First-principles data

Within HSE06, Ba8La15SbO32 in R-3m is found to have a net magnetic moment μ of 0.0 μB per atom.
Within r2SCAN, CuHg₂AlTe₄ in No. 121 is found to have a shear modulus of 19 GPa and a Young's modulus of 50 GPa.